rev-vdW-DF2 predicts that Al(NMe2)3 adsorbed on bare Mo(110) (molecular adsorption, coverage 0.89 nm⁻²) has a shortest Al-Mo bond length between adsorbate and surface of 2.66 Å.